With r2SCAN+rVV10, we obtain for CrAsS₃ [Pnma] (temp. 600 K) a median speed of the phonons responsible for heat conduction along the hardest heat-flow direction of 1.7 km s⁻¹ and a κ-weighted median phonon lifetime for transport along the least conductive direction of 13 ps.
Calculations on Na₃IrO₄ [Cmmm] (temp. 300 K) with DFT (r2SCAN) yield a median speed of the phonons responsible for heat conduction along the hardest heat-flow direction of 2.0 km s⁻¹ and a κ-weighted median phonon lifetime for transport along the least conductive direction of 8.4 ps.
Calculations on Mo2TeSeS2 [P3m1] (at 300 K) with r2SCAN+rVV10 yield a median phonon group velocity (heat-carrying modes, κ_max direction) of 2.6 km s⁻¹ and a median relaxation time of heat-carrying phonons along the highest-κ direction of 30 ps.
Calculations on sodium aluminum tungstate [C2/c] (temp. 300 K) with DFT (r2SCAN) yield a median speed of the phonons responsible for heat conduction along the hardest heat-flow direction of 1.3 km s⁻¹ and a κ-weighted median phonon lifetime for transport along the least conductive direction of 4.9 ps.